Formula; Symmetry; System; Method; DOS within ~0.2 eV of EF [states/eV per atom]; Spin polarization near EF [%]; Maximum atom-resolved spin moment [μB]; Strain energy [meV per atom]; Uniaxial tensile stress (negative in compression) [GPa]
TaMnNi5Rh; Pmmm, #47; +0.8% uniaxial strain parallel to [010]; r²SCAN; 0.658; -37.16; 3.824; 0.675; 2.107